First-principles data

crystal	case	functional	remark	mean out-of-plane polar cation-anion offset in the bulk [Å]
tetragonal (P4mm) PbZr0.5Ti0.5O3(001) sandwiched between short-circuited V(001) electrodes	16 cation planes thick, ending in (Zr,Ti)O2 below and PbO above, ordered alloy, bcc V strained to fit the film, single domain, polarized away from the top interface	r2SCAN+rVV10	not checked against measurements	0.42
short-circuited Co(0001)/Pca2_1-HfO2(111)/Co(0001) heterostructure	6 cation monolayers, misfit taken up by straining the hcp Co, atomically abrupt interfaces, no domain walls, polarization referred to the cubic fluorite structure	r2SCAN+rVV10	not checked against measurements	0.17
Pca2_1 Hf0.5Zr0.5O2(111) ferroelectric capacitor with Pt(111) electrodes under short-circuit boundary conditions	ferroelectric: ordered alloy, 10 cation layers, single domain, electrodes: FCC Pt strained to the ferroelectric, interfaces: abrupt, polarization reference: cubic fluorite	r2SCAN+rVV10	not checked against measurements	0.17
(0001)-oriented wurtzite Al0.86B0.14N between short-circuited nitrogen-terminated NbN(111) electrodes	monodomain ordered-alloy slab of 8 cation planes, minority cations forming zigzag chains, NaCl-structure NbN strained to be commensurate with the slab	r2SCAN+rVV10	not checked against measurements	0.56